DFT results

Formula	Method	Remark	Result
the reaction CH3C(C)CHC(CH3)CO* → CH3C(C)CHCCH3* + CO* on Ru(0001)	harmonic transition-state theory on RPBE//rev-vdW-DF2	-	log10(k1/s⁻¹), forward step, T = 200 °C 4.5; log10(k1/s⁻¹), forward step, T = 300 °C 6.1; log10(k1/s⁻¹), forward step, T = 400 °C 7.2; log10 of the reverse rate coefficient in s⁻¹ per surface site at 300 °C, for unit coverages of the reacting species 0.0
dissociation of adsorbed Cp into adsorbed cyclo[CCHCHCHCH] and an adsorbed H atom on Mo(111)	harmonic transition-state theory on optB88-vdW//rev-vdW-DF2	the same calculation in rev-vdW-DF2 missed its lab check on barriers	log10(k1/s⁻¹), forward step, T = 200 °C 3.1; log10(k1/s⁻¹), forward step, T = 300 °C 4.8; log10(k1/s⁻¹), forward step, T = 400 °C 5.9; log10 of the reverse rate coefficient in s⁻¹ per surface site at 300 °C, for unit coverages of the reacting species 3.8
elementary step *Al(CH3) + *H → *Al + *CH4 over Rh(211)	harmonic transition-state theory on r²SCAN+rVV10//rev-vdW-DF2	the same calculation in rev-vdW-DF2 missed its lab check on barriers; the slab's lower magnetic state isn't used	common logarithm of the rate constant of the forward reaction in s⁻¹ per site, at 200 °C and unit coverages -0.6; common logarithm of the rate constant of the forward reaction in s⁻¹ per site, at 300 °C and unit coverages 1.7; common logarithm of the rate constant of the forward reaction in s⁻¹ per site, at 400 °C and unit coverages 3.3; log10 of the reverse rate coefficient in s⁻¹ per surface site at 300 °C, for unit coverages of the reacting species 4.2
elementary step Ir(CH2CHCHCH2)* + O* → Ir(CH2CHCCH2)* + OH* on Ir(211)	harmonic transition-state theory on rev-vdW-DF2	this method missed its lab check on barriers	common logarithm of the rate constant of the forward reaction in s⁻¹ per site, at 200 °C and unit coverages -5.7; common logarithm of the rate constant of the forward reaction in s⁻¹ per site, at 300 °C and unit coverages -2.4; common logarithm of the rate constant of the forward reaction in s⁻¹ per site, at 400 °C and unit coverages -0.1; log10 of the reverse rate coefficient in s⁻¹ per surface site at 300 °C, for unit coverages of the reacting species 1.3